First-principles data

With DFT-PBEsol, we obtain for a chromium-on-iron substitution (Cr_Fe) in D019 Fe3Ge in No. 194 (1 in 18) an electronic density of states near the Fermi level (within about 0.4 eV) of 0.916 states/eV per atom, a spin polarisation of the electronic states near the Fermi level of -15.30 %, a total spin moment per cell of 34.63 μ_B and a largest single-site spin moment (m_max) of 2.119 μ_B. With DFT-PBEsol, we obtain for a titanium-on-hafnium substitution (Ti_Hf) in HfRuGa5 in No. 123 (1 in 4) an electronic density of states near the Fermi level (within about 0.4 eV) of 0.389 states/eV per atom. With TASK, we obtain for a sheet of Zr3Se4Te2 an ionisation energy of 5.28 eV. Calculations on BaSrNi2O6 in No. 187 with PET-OMAD-S (machine-learned potential) yield a max. Γ phonon freq. (computed cell) of 650.2 cm^-1. Calculations on In substituting for Pt in Li2PtH6 in Fm-3m (1 in 8) with DFT-r2SCAN yield a cell parameter a of 6.723 Å, a mean distance between the dopant and its 6 nearest neighbours of 1.871 Å and a change in average atomic volume of 1.445 %. With PBEsol+SOC, we obtain for V7Fe6 in R-3m an electronic density of states near the Fermi level (within about 0.4 eV) of 1.297 states/eV per atom, a largest single-site spin moment (m_max) of 0.887 μ_B and a largest single-atom μ_orb (magnitude) of 0.031 μ_B. With DFT-HSE06, we obtain for a neutral copper-on-lanthanum antisite (Cu_La) (12-fold site) in La3PdCu3 in No. 44 (35-atom cell, from the pure elements) (remark: doubtful: it includes the strain energy of another functional's geometry) an E_form of 2.79 eV. With r2SCAN+rVV10, we obtain for a titanium-on-chromium substitution (Ti_Cr) in CrCo2Zn2 in No. 139 (1 in 5) an electronic density of states near the Fermi level (within about 0.4 eV) of 0.662 states/eV per atom. Calculations on a neutral gold-on-zinc antisite (Au_Zn) in Au4AgZn2Al in No. 166 (32-atom cell) with DFT-PBEsol yield an electronic density of states near the Fermi level (within about 0.4 eV) of 0.273 states/eV per atom. Calculations on ordered SnSe0.25Te0.75 in No. 13 with M06-SX yield a calculated HOMO-LUMO gap of 0.093 eV. With optB88-vdW, we obtain for Bi substituting for Te in 1T-NbTe2 in P-3m1 (12.5% Bi) an electronic density of states near the Fermi level (within about 0.4 eV) of 0.646 states/eV per atom. With mBEEF, we obtain for B8P2As2Bi3Sb in No. 6 a calculated band gap Eg of 0.54 eV. With DFT-HSE06, we obtain for a potassium-on-bismuth substitution (K_Bi) (site 2 of 2) in rhombohedral barium bismuthate (1 in 8) a ΔE_sub of 1.23 eV. Calculations on tetragonal indium monotelluride with DFT-r2SCAN yield a cell parameter a of 8.607 Å and a unit-cell parameter c of 7.211 Å. As measured, InTe (I4/mcm) has a = 8.44, c = 7.2 Å (tetragonal). Calculations on the (001) surface of Ta4Mo in I4/mmm (8.2 Å film) with DFT-r2SCAN yield an electronic density of states near the Fermi level (within about 0.2 eV) of 0.841 states/eV per atom. With DFT-PBEsol, we obtain for Ge substituting for Ga in Ti2Ru3Ga in P-3m1 (1 in 6) a ΔE_sub of -0.35 eV. With DFT-HSE06, we obtain for Hf2Zr5TaON7 in P1 (far pair) (remark: doubtful: it includes the strain energy of another functional's geometry) an E(pair) − E(isolated defects) of 0.330 eV. Calculations on a film with its surfaces parallel to the (010) planes of Sr3Al2Ge2 (about 7 Å thick, with Ga for the outermost Al) with AM05 yield a work function of 2.31 eV. Calculations on a neutral vacant tantalum site (Va_Ta) (site 2 of 2) in Ta2W2SSe7 in No. 156 (48-atom cell, from the pure elements) with SevenNet-0 (machine-learned potential) (remark: doubtful: it includes the strain energy of another functional's geometry) yield an E_form of 2.52 eV. With SCAN+rVV10, we obtain for a lutetium-on-niobium substitution (Lu_Nb) in wolframite-type indium niobate (1 in 4) (remark: doubtful: it includes the strain energy of another functional's geometry) a ΔE_sub of 3.69 eV. With DFT (LDA), we obtain for SnGeSe3 in P21/c a calculated band gap Eg of 0.78 eV. Calculations on Sr3HfNb2O9 in No. 123 with r2SCAN+rVV10 yield an electronic density of states near the Fermi level (within about 0.4 eV) of 0.171 states/eV per atom. With DFT-r2SCAN, we obtain for a niobium-on-titanium substitution (Nb_Ti) in CaTiSb2 in No. 166 (1 in 7) a cell parameter a of 4.086 Å, a unit-cell parameter c of 21.84 Å, a mean distance between the dopant and its 6 nearest neighbours of 2.850 Å and a change in average atomic volume of -0.122 %. With HSEsol, we obtain for a neutral vacant silicon site (Va_Si) in Sc2CoSi2 in No. 127 (30-atom cell) an electronic density of states near the Fermi level (within about 0.4 eV) of 0.504 states/eV per atom. With DFT-r2SCAN, we obtain for MgCrP2O7 in No. 5 a largest single-site spin moment (m_max) of 3.382 μ_B. Calculations on HfZr2TaS8 in No. 12 with HISS yield an electronic density of states near the Fermi level (within about 0.4 eV) of 0.218 states/eV per atom. With DFT-HSE06, we obtain for the (100) surface of Nb2Pd in Fmmm (3.6 Å film) an electronic density of states near the Fermi level (within about 0.2 eV) of 0.790 states/eV per atom. Calculations on a ruthenium-on-rhodium substitution (Ru_Rh) in Hf2Ti3Rh in No. 166 (1 in 4) with DFT-r2SCAN yield a ΔE_sub of 0.45 eV. With r2SCAN0, we obtain for a niobium-on-antimony substitution (Nb_Sb) in rhombohedral antimony telluride in No. 166 (1 in 14) a total spin moment per cell of 2 μ_B and a largest single-site spin moment (m_max) of 1.545 μ_B. Calculations on C substituting for N in ScZrN in P3m1 (1 in 9) with rVV10 (remark: doubtful: it includes the strain energy of another functional's geometry) yield a ΔE_sub of 2.14 eV. Calculations on the neutral xenon interstitial (Xe_i) in strontium phosphide in No. 164 (30-atom cell, P-rich) with SevenNet-l3i5 (machine-learned potential) yield an E_form of 1.97 eV. With DFT-HSE06, we obtain for In substituting for Al in CaAuAl in P4/nmm (1 in 8) an electronic density of states near the Fermi level (within about 0.4 eV) of 0.368 states/eV per atom.